Computed values

At the LDA level, CoNiSi4 (R-3m) (remark: doubtful: it includes the strain energy of another functional's geometry) shows a formation energy of -0.47 eV/atom.
According to PBEsol+D3(BJ), RbCd3HgAs3 (Pmm2) (remark: doubtful: it includes the strain energy of another functional's geometry) has a formation energy of -0.07 eV/atom.
At the LDA level, CdZnTe2 (P3m1) (remark: doubtful: it includes the strain energy of another functional's geometry) shows a formation energy of -0.34 eV/atom.
According to r2SCAN, In2GaAsSb2 (P3m1) has a formation energy of -0.26 eV/atom.
At the PET-OMat-S (machine-learned potential) level, Mn2CuAuIn8 (P422) (remark: not the ground state) shows a formation energy of 0.00 eV/atom.
According to rVV10, ordered Sn0.75Si0.25S2 (C2/m) (remark: doubtful: it includes the strain energy of another functional's geometry) has a formation energy of -0.48 eV/atom.
According to BLYP, ZrWN2 (P-6m2) (remark: doubtful: it includes the strain energy of another functional's geometry) has a formation energy of -0.74 eV/atom.
At the PBE level, CaCO3 (Pnma) shows a formation energy of -2.29 eV/atom. In the lab, it shows a formation enthalpy of -1207 kJ/mol, or -2.502 eV/atom (BaCO3 type, 298 K).
According to SCAN, Ti2N2O (Cmc21) (remark: doubtful: it includes the strain energy of another functional's geometry) has a formation energy of -2.07 eV/atom.
At the RPBE level, Li2FCl (P3m1) (remark: doubtful: it includes the strain energy of another functional's geometry) shows a formation energy of -2.25 eV/atom.
At the r2SCAN level, a 2D sheet of 1T-HfSe2 (1-layer) (remark: doubtful: it includes the strain energy of another functional's geometry) shows a formation energy of -1.54 eV/atom.
According to PBE, ordered Sn0.25Si0.75 (Pmma) (remark: doubtful: it includes the strain energy of another functional's geometry) has a formation energy of 0.11 eV/atom.